Computed values

Si2N2O (space group Cmc21), vanadium (V, which isn't a vacancy) on Si's site, net spin 1 μB at charge 0 and 2 μB at charge -1 by HSE06 + one-dimensional multiphonon theory (remark: other routes probably dominate; such values missed their lab check badly, and real capture can be far faster) -> hole capture cross-section σ<sub>p</sub> at 450 K via direct multiphonon emission, defect charge q = -1 before capture 5.3e-22 cm², C<sub>p</sub> (300 K, direct multiphonon capture, defect charge q = -1 before capture) 1e-15 cm³/s, activation energy of the hole capture cross section near 300 K for charge state -1 0.06 eV